Q: What does PBEsol+DMFT give for yttrium ruthenate pyrochlore?
A: The theoretical band gap is 0.00 eV.

Q: What does PBEsol+DMFT give for HfCoPdIn (space group P-43m)?
A: The theoretical band gap is 0.00 eV.

Q: What does vdW-DF2 give for Ba3ScAlO6 (space group I4mm)?
A: The theoretical band gap is 2.00 eV.

Q: What does r²SCAN give for C5H5ClIAs (space group P21/m) (at 2 GPa)?
A: The theoretical band gap is 2.53 eV.

Task: estimate the r²SCAN result for Zr6O2N (space group P-31m) (on the lattice of Zr6C2N).
Answer: theoretical band gap 0.00 eV

Task: estimate the rev-vdW-DF2 result for Pb2HgO2Cl2 (space group C2/m) (+1.2% biaxial strain in the (010) plane).
Answer: theoretical band gap 2.20 eV

Task: estimate the ωB97X result for HSbS2 (space group C2/m).
Answer: theoretical band gap 6.42 eV

Q: What does MVS give for VFeCoNi (space group Pmmm) (on the lattice of VFeCoAg) (remark: doubtful)?
A: The theoretical band gap is 0.00 eV.

Q: What does HSE give for Ni2AgS4 (space group P2/m) (-1.6% biaxial strain in the (001) plane)?
A: The theoretical band gap is 0.00 eV.

Task: estimate the HSE12s result for C5H4N2O3S2 (space group P-1).
Answer: theoretical band gap 3.06 eV

Q: What does r²SCAN give for RhNi6Au (space group P4/mmm)?
A: The theoretical band gap is 0.00 eV.

Q: What does DD-RSH-CAM give for KSbI4 (space group C2/m) (+1.5% biaxial strain in the (100) plane, other dimensions held)?
A: The theoretical band gap is 2.54 eV.

Q: What does GGA-PBEsol give for Mo10Si6C (space group P-31m)?
A: The theoretical band gap is 0.00 eV.

Task: estimate the GGA-PBEsol result for Rb2AuCuSe2 (space group C2/m).
Answer: theoretical band gap 1.29 eV

Task: estimate the HSE06@PBE result for In2Ga2P3As (space group Pm) (+0.75% biaxial strain in the (001) plane).
Answer: theoretical band gap 0.90 eV

Q: What does r²SCAN give for chromium sesquiselenide (space group P-31c)?
A: The theoretical band gap is 0.00 eV.

Q: What does r2SCAN+D3(BJ) give for C20H18 (space group C2) (+3.6% biaxial strain in the (001) plane)?
A: The theoretical band gap is 3.16 eV.

Task: estimate the rev-vdW-DF2 result for chromium tritelluride (space group P21/m).
Answer: theoretical band gap 0.00 eV
In experiments on CrTe3 (P21/c), the band gap is 0.9 eV (monolayer, film, approximate, MBE-grown).

Task: estimate the DFT-LDA result for Sr2Ir (space group Fm-3m).
Answer: theoretical band gap 0.00 eV

Task: estimate the HSE result for NbW4CrN6 (space group P-6m2) (spins ferromagnetic).
Answer: theoretical band gap 0.00 eV

Q: What does HSE give for CrMn2I6 (space group C2/m) (-0.5% biaxial strain in the (001) plane)?
A: The theoretical band gap is 1.94 eV.

Task: estimate the HSE result for TiAu4 (space group I4/m) (-1% biaxial strain in the (001) plane).
Answer: theoretical band gap 0.00 eV

Task: estimate the PBEsol+DMFT result for V4Fe7RhSi4 (space group P-43m) (on the lattice of Mn4Fe7RhSi4).
Answer: theoretical band gap 0.00 eV

Q: What does HSE give for Ta6NiAl (space group Pm-3)?
A: The theoretical band gap is 0.00 eV.